First-principles data

At the PET-OMat-S (machine-learned potential) level, tetragonal YHf4Ni5 (P4/mmm, No. 123) shows a ΔHf of -0.43 eV/atom.